DFT results

Q: What does DFT-r2SCAN give for monoclinic Zn6S5Te (space group Cm, monoclinic)?
A: The lattice constant a is 20.24 Å, the lattice constant b is 3.902 Å, the lattice constant c is 6.749 Å, the density is 4.492 g/cm³, the mean distance to the nearest neighbour is 2.353 Å and the β of the conventional cell is 109.4 °.

Q: What does DFT-r2SCAN give for tetragonal Sn4AuNi (space group P4/mmm, tetragonal)?
A: The lattice constant a is 4.531 Å, the lattice constant c is 6.629 Å, the density is 8.915 g/cm³, the mean distance to the nearest neighbour is 2.763 Å and the mean distance from Ni to its 8 nearest neighbours is 2.741 Å.